Calculated properties

Q: What does B3LYP-D4/C-PCM give for the second intermediate in the aqueous cleavage of the Si-Si bond of SiH-Si at a corner of a ten-atom cage cut from silicon and capped with H, as on a (111) face (a cluster model of silicon) by water (helped by H3PO4) (3 further explicit waters, etchant at 1 mol/L, associative path; at this point: with the bond broken and a new group on the center)?
A: The Si–Si(leaving group) distance is 4.158 angstrom, the silicon–oxygen distance in the new bond is 1.679 angstrom and the new bond–leaving group bond angle is 43 °.

Task: estimate the rev-vdW-DF2//r²SCAN+rVV10 result for the reaction N-H* + SiH3(NiPr2) → N-SiH3* + HNiPr2 (first ligand exchange) on amorphous Si3N4 with 4.3 NH2 and 4.3 NH per nm² (simulation cell of area 1.16 nm²) (remark: r2SCAN+rVV10 missed its lab check on barriers; its edge-sharing tetrahedra may be unusually reactive; one patch of a glass that a learned potential made).
Answer: forward barrier from the adsorbed state 1.15 eV, transition-state energy relative to the separated reactants 0.51 eV, reverse barrier from the adsorbed products 1.37 eV and overall barrier Eb (biggest climb from any state to a downstream state, up to and including desorption) 1.15 eV

Task: estimate the r2SCAN meta-GGA result for interstitial Ar diffusion in Ti [P6₃/mmc, #194] (at the highest saddle for in-plane diffusion in (001), Ar coordinated by 6 Ti, host Ti displaced off lattice sites).
Answer: d_min(Ar-Ti) 2.27 angstrom, off-center displacement of Ar from the vacancy at the nearest ideal Ti site 1.43 angstrom and jump length λ of the argon atom 2.94 angstrom

Q: What does r²SCAN ΔSCF on r²SCAN+rVV10 geometries give for an Al atom (bonded to 3 Cl, and to 3 W of the surface) of intact adsorbed AlCl3 on clean (110) surface of tungsten (at a coverage of 0.88/nm²) (remark: not checked against measurements; at best metastable, as a reacted form is lower)?
A: The Al 2p3/2 BE shift from Al with 3 bonded Cl neighbors in AlCl₃ vapor (WF of the adsorbate-free surface added) is -3.90 eV, the initial-state Al 2p3/2 binding energy shift (vs. Al bound to 3 Cl in gaseous AlCl₃, work function of the adsorbate-free surface added) is -0.96 eV and the final-state (FS) term of the Al 2p3/2 CLS (ref. Al bound to 3 Cl in AlCl₃ gas, adsorbate-free surface WF added) is -2.94 eV.

Task: estimate the ωB97M-V//r²SCAN+rVV10 result for the reaction CH3* + H* → CH4(g) (recombinative desorption) at two bonded surface atoms (Ga-CH3 and Sb-H) on GaSb (110) surface, otherwise clean (surface supercell of 1.58 nm²) (remark: r2SCAN+rVV10 missed its lab check on barriers).
Answer: activation energy barrier (Ea) 1.63 eV and reverse barrier from the adsorbed products 2.11 eV

Q: What does ωB97M-V//r²SCAN+rVV10 with a CCSD(T) cluster correction give for the reaction SiHCl3(g) + H* → SiHCl2* + HCl(g) (exchange with a surface group; the two bonds swap partners) at a surface Ge atom on hydrogen-covered germanium (001) 2×1 surface (surface supercell of 2.56 nm²) (remark: not checked against measurements)?
A: The Ea (relative to the adsorbed state) is 2.03 eV, the transition-state energy relative to the separated reactants is 1.62 eV, the reverse barrier from the adsorbed products is 1.49 eV and the max(Ej − Ei) over all states i and later states j of the reaction path, including the desorbed state is 2.03 eV.

Task: estimate the B3LYP-D4/C-PCM with 12 explicit outer waters result for the aqueous [Ge(H₃SiO₄)₂(OH)₄]²⁻ ion (octahedral, singlet, ligand bound by 2 O, protonated at O ×6; ligand, in any protonation state: silicate).
Answer: mean Ge–O_ligand bond distance 1.929 angstrom, mean Ge–O(hydroxido) bond length 1.910 angstrom, number of hydrogen bonds donated to outer-sphere water molecules 4 and total number of HBs accepted from the outer solvating waters 8

Task: estimate the r2SCAN meta-GGA result for Re at the Ga position (Re_Ga) in GaN (charge state 0).
Answer: q_Bader(Ga) for one atom 5.0 Å from the defect center 1.61 e

Task: estimate the r²SCAN on HSE06 geometries result for a complex of Hf at the Al position and Zn at the Al position (Hf_Al–Zn_Al) in sapphire (Al₂O₃) (charge +1, spin 1/2, about C1 symmetry, nucleus: O with 3 Al at 1.84 to 1.94 Å and 1 Zn at 1.91 Å, 3.08 Å from the atom with the most spin) (remark: HSE06, which gave the structure, may spread the hole too far).
Answer: oxygen-17 quadrupole coupling constant (QCC) 2.19 MHz and site spin magnetisation (Voronoi-cell integration) 0.055 electrons

Q: What does DD-r²SCAN give for a complex of W at the Hf position and the H interstitial (W_Hf–Hᵢ) in HfZrO₄ [Pc, #7] (spin magnetic moments of 0 and 1 μB in charge states +3 and +2, respectively) (remark: the pair isn't bound at some charges; from an extrapolated curve; such barriers missed their lab check, and real ones can be far lower)?
A: The classical electron capture barrier at charge +3 from the configuration coordinate diagram is 1.40 eV.

Task: estimate the LAK + Landauer transport result for Ag at the Σ11(113)[11̄0] STGB in bcc Mo (substituted for Mo, areal solute concentration 1.01 atoms/nm²) (remark: the same calculation in r2SCAN missed its lab check on pure metals' clean boundaries; may not be converged).
Answer: segregation-induced change in GB specific resistance 0.020 fΩ m², RA product 0.930 fΩ m², ⟨R⟩, average electron reflection probability 52.2 % and area-normalised Landauer conductance, G/A 0.5615 ×10¹⁵ S/m²

Task: estimate the DFT (PBEsol) result for the band of the bend of CH bonded to two C and Ru (mixed with the C-C stretch of CH bonded to two C and Ru; the 2nd highest in wavenumber of 5 such; 2 modes per cell) at the reacting site after the step Si-H* + Ru(EtCp)(dmpd) → Si-Ru(EtCp)* + Hdmpd (dmpd = 2,4-dimethylpentadienyl) on 2×1-reconstructed (100) face of silicon with one hydrogen atom chemisorbed on every dimer atom (simulation cell of 1.2 nm²) (remark: not checked against measurements; the product may have lower forms; rough, from few k-points).
Answer: integrated IR absorption intensity per cell, summed over both in-plane polarisations 5.6 km/mol